DFT results

formula	system	theory	remark	reaction enthalpy at 298 K [eV]
reaction MoH2(EtCp)2(g) + 14 O2(g) → Mo(s) + 14 CO2(g) + 10 H2(g)	-	ωB97M-V with measured sublimation enthalpies	this method missed its lab check	-57.31
reaction Ru(CH2CHCHCH2)(PhEt)(g) + 12 O2(g) → Ru(s) + 12 CO2(g) + 8 H2(g)	PhEt: ethylbenzene	ωB97M-V with measured sublimation enthalpies	this method missed its lab check	-50.08